## clean Si(100)-p(2×2) with buckled dimers, surface Si atom (bonded to 3 Si, and to O of the adsorbate; 0.3 Å below the adsorbate-free surface's top heavy atom) beside intact adsorbed AlMe2(OiPr), coverage 0.85 × 10¹⁴ cm⁻²
r2SCAN on r2SCAN+rVV10 geometries results
remark: at best metastable, as a reacted form is lower
initial-state Bader charge of Si (no core hole): 0.47 e
Bader atomic charge q(Si) in the core-hole final state, hole charge counted: -0.35 e

## amorphous SiO2 with 4.1 F per nm², surface Si atom (bonded to F and 2 O, and to C of the adsorbate; 1.5 Å below the adsorbate-free surface's top heavy atom) beside reacted AlMe3 (split into C2H6Al (on F and O) and CH3 (on Si)), coverage 0.69 per nm²
r2SCAN on r2SCAN+rVV10 geometries results
remark: one small patch, and a learned potential made the glass; the surface is metastable, as it has a lower form; other products may be lower
initial-state Bader charge of Si (no core hole): 3.12 e
Bader atomic charge q(Si) in the core-hole final state, hole charge counted: 2.99 e